Sr substituting for Rb in RbGaH2 (space group Pnma) (1 in 16) was studied in HSE06, where its theoretical HOMO-LUMO gap equals 0.000 eV.

The neutral point defect Cᵢ in FeSi₂Zr₂ (space group C2/m) (calculated in a cell of 30 atoms) was studied in HSE06, where its density of states N(E) averaged over approximately EF ± 0.4 eV equals 0.348 states/eV per atom.